DFT results

compound & space group & functional & result \\
\hline
RbK₂AlAs₂ & Ibam, no. 72 & r2SCAN+rVV10 & field gradient Vzz (As) -9.21 ×10²¹ V/m²; field gradient's asymmetry (As) 0.18; quadrupole coupling size (As) 69.3 MHz; highest NQR line (As) 34.8 MHz \\
CaAl₂P₂ & P6₃/mmc, no. 194 & r2SCAN meta-GGA & field gradient Vzz (Ca) -0.043 ×10²¹ V/m²; field gradient's asymmetry (Ca) 0.00; quadrupole coupling size (Ca) 0.043 MHz; highest NQR line (Ca) 0.009 MHz; field gradient Vzz (Al) -2.76 ×10²¹ V/m²; field gradient's asymmetry (Al) 0.00 \\
AgMnCrCl₆ & P3̄1c, no. 163 & r2SCAN+U & field gradient Vzz (Ag) -1.43 ×10²¹ V/m²; field gradient's asymmetry (Ag) 0.00; field gradient Vzz (Mn) 0.96 ×10²¹ V/m²; field gradient's asymmetry (Mn) 0.00; quadrupole coupling size (Mn) 7.67 MHz; highest NQR line (Mn) 2.30 MHz \\
BaGa₂B₂O₇ & Cmcm, no. 63 & r2SCAN meta-GGA & field gradient Vzz (Ba) -11.7 ×10²¹ V/m²; field gradient's asymmetry (Ba) 0.68; quadrupole coupling size (Ba) 67.0 MHz; highest NQR line (Ba) 36.0 MHz; field gradient Vzz (Ga) 2.29 ×10²¹ V/m²; field gradient's asymmetry (Ga) 0.39 \\